compound  case  method  remark  E(+2/+1) − E_V, with E_V of amorphous In2O3 [eV]  E(+2/0) − E_V, with E_V of amorphous In2O3 [eV]
a-HfO2/a-In2O3 interface with a nearby oxygen vacancy  6.5 Å into the amorphous In2O3 from interface 2, at a site bonded to 4 In  HISS  one site in one model; one charge is only metastable; the glass itself may hold the carrier; not converged with the cell's size; a lower structure may be missing; the same calculation in HSE06 missed its lab check  3.39  3.02